reaction Si3H8* → SiH3SiH2* + SiH3* on Si-terminated CoSi2(111) precovered with 2.7 Me-amd per nm², 1.49 nm² cell, Me-amd: N,N'-dimethylacetamidinate; rev-vdW-DF2 (remark: the layer has a lower arrangement that the search missed; the barrier may be too high, as the path starts above the reactants' lowest state; the layer rearranges into a higher form than its reference, and a lower one may exist); TS bond distance of the cleaving Si–Si bond 2.64 Å; rigid-slab imaginary frequency at the first-order saddle point, given as a positive number 94 cm^-1; net Bader charge of the adsorbate at the transition state -0.50 e; ZPE difference between transition state and initial state -0.06 eV
the reaction SiH3SiH2* → SiH3* + SiH2* on Ni-terminated δ-Ni2Si(100) (axes b < a < c) precovered with 13.4 Si per nm², 1.05 nm² cell; rev-vdW-DF2 (remark: the surface itself rearranges); TS bond distance of the cleaving Si–Si bond 2.76 Å; rigid-slab imaginary frequency at the first-order saddle point, given as a positive number 166 cm^-1; net Bader charge of the adsorbate at the transition state -0.04 e; ZPE difference between transition state and initial state -0.05 eV
reaction Si2H6* → 2 SiH3* on Si-terminated PtSi(011) (axes b < a < c) precovered with 3.8 CH2CHCH2 per nm², 1.58 nm² cell; rev-vdW-DF2 (remark: the barrier may be too high, as the path starts above the reactants' lowest state); TS bond distance of the cleaving Si–Si bond 2.54 Å; rigid-slab imaginary frequency at the first-order saddle point, given as a positive number 212 cm^-1; net Bader charge of the adsorbate at the transition state -0.01 e; ZPE difference between transition state and initial state -0.02 eV